At the r2SCAN level, the (102) surface of Zn4Ta2O9 (space group Pbcn) shows a surface formation energy of 1.1 J m⁻².
According to r2SCAN, Be2Zn25S26 (space group No. 44) has a bulk elastic modulus of 72 GPa.
At the HSE06 level, Cs3AsS4 (space group No. 62) shows a calculated VBM–CBM gap of 3.5 eV.
According to r2SCAN+rVV10, Sn2LiTe3 (space group No. 71) has a volumetric mass density of 6.03 g/cc, an energy above the lowest-energy combination of other phases of 9 meV/atom, a cohesive energy per atom of 3.16 eV per atom and a DOS(E_F) of 0.39 per eV per atom.
According to r2SCAN+rVV10, PrC12Br2 (space group Fmmm) has a cell volume per atom of 14 Å3/atom.
At the r2SCAN level, PbTiTeO6 (space group P312) shows a formation energy per atom of -1.9 eV per atom.
At the PBEsol level, the (104) surface of SrPd2As2 (space group I4/mmm) shows a surface formation energy of 0.8 J m⁻².
At the HSEsol level, InZn7Mg6Te7Se7 (space group No. 146) shows a cell volume per atom of 27 Å3/atom.
According to r2SCAN, SnGa3Ag4Sc8 (space group No. 123) has a G-modulus of 39 GPa and a modulus of elasticity of 101 GPa.
At the r2SCAN level, SnZnMgGeN4 (space group No. 7) shows a cell volume per atom of 13 Å3/atom.
According to HSE06, lisiguangite (PtCuBiS3) has a magnetization M of 0.0 Bohr magnetons per atom.
At the r2SCAN level, the (101) CdMgAgTlSe4 surface (space group No. 17) shows a surface formation energy of 0.4 J m⁻².
According to r2SCAN+rVV10, PtCs2O2 (space group No. 139) has a magnetization M of 0.0 Bohr magnetons per atom.
At the r2SCANh level, VAl38N39 (space group No. 157) shows a calculated VBM–CBM gap of 2.2 eV.
At the r2SCAN level, the (001) Ta16Ca8O31 surface (space group No. 6) shows a surface formation energy of 1.3 J m⁻².
According to r2SCAN, the (100) Al4La4BaLi10SiO20 surface (space group No. 8) has a surface formation energy of 1.3 J m⁻².